## TiSi2O6 (space group C2)
DFT-r2SCAN results
remark: doubtful
m_e*: 6.54 m₀

## MnFe2Ni3 (space group C2/m)
DFT-PBEsol results
net spin moment: 1.28 μB per atom

## Sn3SiGe2 (space group Imm2), (001) plane strained biaxially by +2%
DFT-r2SCAN results
cell volume per atom: 28.9 Å3/atom

## CdZnSb4 (space group F222)
PET-OMat-S (machine-learned potential) results
incompressibility: 30 GPa

## InGaAsSb (space group Pmm2)
DFT-PBE results
remark: without LO-TO splitting
highest phonon wavenumber at q = 0 (without LO–TO splitting): 236 cm^-1

## HfTiGe2O8 (space group Pm), +1.6% uniaxial strain along [010]
DFT-PBEsol results
cell volume per atom: 16.9 Å3/atom

## HgSiNSb (space group P3m1)
MACE-MPA-0 (machine-learned potential) results
remark: without LO-TO splitting
highest phonon wavenumber at q = 0 (without LO–TO splitting): 732 cm^-1

## ordered Ge0.75Si0.25 (space group P3m1), -0.5% axial strain in the [0001] direction
DFT (LDA) results
remark: without LO-TO splitting
highest phonon wavenumber at q = 0 (without LO–TO splitting): 404 cm^-1

## GaS, two-dimensional (2D) nanosheet, lattice fixed to that of GaSe
PW91 results
E_vac − E_VBM: 6.12 eV

## Ag2CoAl (space group P4/mmm), at 4 GPa
DFT-PBEsol results
frequency of the lowest Γ-point optical mode (negative values denote imaginary frequencies): 100.5 cm^-1

## ordered Ge0.25Si0.75O2 (space group C2), (100) plane strained biaxially by +2%
DFT (LDA) results
maximum first-shell Si–neighbour separation r_max: 1.619 angstrom
out-of-plane strain normal to (100): -0.014 %

## PdSe (space group P42/m), uniaxial ε_[110] = -3.6%, ε_⊥ = 0
DFT-r2SCAN results
electronic density of states near the Fermi level (within about 0.4 eV): 0.140 states/eV per atom

## SnAsSe, two-dimensional (2D) nanosheet, lattice fixed to that of GeAsSe
HSE06@PBE results
calculated energy band gap: 2.17 eV

## ordered ZnIn0.5Al1.5O4 (space group R-3m)
DFT-PBE results
cell volume per atom: 10.7 Å3/atom

## MoReTe4 (space group P-6m2)
DFT (LDA) results
cell volume per atom: 23.7 Å3/atom

## HfZrSnTe6 (space group P3m1)
DFT (LDA) results
electronic density of states near the Fermi level (within about 0.2 eV): 0.370 states/eV per atom